Computed values

Calculations on Pd_P× in MgPd3P (P-1) (30-atom cell, μi = μi(pure element)) with HSE (remark: doubtful: it includes the strain energy of another functional's geometry) yield a formation enthalpy of 1.82 eV.